When CeSn3 (space group Pm-3m) is calculated with r2SCANh, the bulk modulus B0 is 62 GPa. Experiment gives it a bulk modulus of 54.3 GPa (Cu3Au type).
We ran rVV10 on Sc2Al (space group P6_3/mmc) and found that its a-axis length is 4.887 angstrom and its c-axis lattice parameter is 6.134 angstrom. As measured, Sc2Al (P63/mmc) has a = 4.888, c = 6.166 Å (Ni2In type, powder, X-ray diffraction).